[r²SCAN+D3(BJ)] AgCuAl4 (#156), neutral Ag-on-Al antisite (Ag_Al) (site 4 of 4), 24-atom supercell, referenced to the pure elements: defect formation energy = 0.24 eV
[DFT-r2SCAN] MnPd14Au (#123), neutral Pd-site vacancy (V_Pd) (site 2 of 5), 32-atom supercell, referenced to the pure elements: defect formation energy = 1.03 eV
[PET-OMat-S (machine-learned potential)] PuAl3 (Pm-3m), neutral Al vacancy, 32-atom cell, Pu-rich (remark: not the ground state): defect formation energy = 1.45 eV
[DFT-PBEsol] Zn4STe3 (#1), neutral S-site vacancy (V_S), 32-atom supercell, referenced to the pure elements: defect formation energy = 3.32 eV
[DFT-PBEsol] Sc5Co2Au (Fmmm), neutral Au-on-Sc antisite (site 3 of 3), 32-atom cell, from the pure elements: defect formation energy = -0.18 eV
[rSCAN] Ga6Al2P3As5 (#6), neutral P-on-As antisite (P_As) (site 2 of 5), 32-atom supercell, referenced to the pure elements (remark: doubtful: it includes the strain energy of another functional's geometry): defect formation energy = -0.16 eV
[DFT-r2SCAN] GaAlBi2 (#160), neutral Bi-site vacancy (V_Bi) (next to 3 Al and 1 Ga), 28-atom supercell, referenced to the pure elements: defect formation energy = 2.81 eV
[DFT-r2SCAN] Co3AlSi5 (#2), neutral Al-on-Si antisite (Al_Si) (site 2 of 3), 36-atom supercell, referenced to the pure elements: defect formation energy = 0.23 eV
[GAM] Ga4Se3S (Pmc21), neutral Ga vacancy (site 2 of 4), 32-atom cell, from the pure elements (remark: doubtful: it includes the strain energy of another functional's geometry): defect formation energy = 1.84 eV
[DFT-r2SCAN] Ti3Ta3C4Si2 (P-3m1), neutral Ti-on-Ta antisite (3-fold site), 48-atom cell, from the pure elements: defect formation energy = -0.77 eV
[DFT (LDA)] CaPS3 (#148), neutral P-on-S antisite (P_S), 40-atom supercell, referenced to the pure elements (remark: doubtful: it includes the strain energy of another functional's geometry): defect formation energy = 2.72 eV
[DFT-HSE06] YRh4Ga2Al (#166), neutral Y-site vacancy (V_Y), 32-atom supercell, referenced to the pure elements (remark: doubtful: it includes the strain energy of another functional's geometry): defect formation energy = 3.35 eV
[DFT-r2SCAN] ScZnIn (P63mc), neutral Sc vacancy, 36-atom cell, from the pure elements: defect formation energy = 2.70 eV
[DFT-PBEsol] CaMgP (#139), neutral P-site vacancy (V_P), 30-atom supercell, referenced to the pure elements: defect formation energy = 3.34 eV
[vdW-DF-cx] Ti8N4O (P-4m2), neutral Ti vacancy (next to 1 N and 2 O), 26-atom cell, from the pure elements (remark: doubtful: it includes the strain energy of another functional's geometry): defect formation energy = 2.91 eV
[DFT-PBEsol] Y2AuZn5 (#11), neutral Zn-site vacancy (V_Zn) (5-fold site), 32-atom supercell, referenced to the pure elements: defect formation energy = 1.23 eV
[r²SCAN+D3(BJ)] Pt7PdGe2Si6 (#6), neutral Pt-site vacancy (V_Pt) (site 3 of 7), 32-atom supercell, referenced to the pure elements: defect formation energy = 1.47 eV
[DFT-PBEsol] CsAgZrF6 (#149), neutral interstitial F (F_i), 27-atom supercell, referenced to the pure elements: defect formation energy = -1.28 eV
[DFT (LDA)] Ge4Si11C (#8), neutral Si-site vacancy (V_Si) (site 2 of 11), 32-atom supercell, referenced to the pure elements (remark: doubtful: it includes the strain energy of another functional's geometry): defect formation energy = 2.98 eV
[DFT-r2SCAN] K4AuCuAs2 (#12), neutral K-site vacancy (V_K), 32-atom supercell, referenced to the pure elements: defect formation energy = 1.42 eV
[WC] Au2InSn3 (#187), neutral In-on-Au antisite (In_Au) (next to 1 Au, 1 In and 6 Sn), 36-atom supercell, referenced to the pure elements (remark: doubtful: it includes the strain energy of another functional's geometry): defect formation energy = 0.29 eV
[DFT (LDA)] MgZnO2 (#122), neutral Mg-site vacancy (V_Mg), +0.75% biaxial (001) strain, 32-atom supercell, elemental reference states (remark: doubtful: it includes the strain energy of another functional's geometry): defect formation energy = 8.59 eV
[MACE-MPA-0 (machine-learned potential)] Sn2Si7C (#160), neutral Sn-site vacancy (V_Sn) (next to 3 C and 1 Si), 40-atom supercell, referenced to the pure elements: defect formation energy = 3.07 eV
[LAK] Ta3NbO10 (#1), neutral O-site vacancy (V_O) (site 1 of 10), 28-atom supercell, referenced to the pure elements (remark: doubtful: it includes the strain energy of another functional's geometry): defect formation energy = 6.42 eV